Computed values

triclinic CsSiS3 [P-1] was studied in DFT (PBEsol), where its total (electronic + ionic) dielectric constant equals 8.5.
In the lab, unstrained ZnS (sphalerite, F-43m) shows a static permittivity of 7.9 (at radio frequency). Within r2SCAN+D3(BJ), 4H-ZnS [P63mc] (+6.75% shear strain between [1-100] and [11-20]) is found to have a total (electronic + ionic) dielectric constant of 8.4.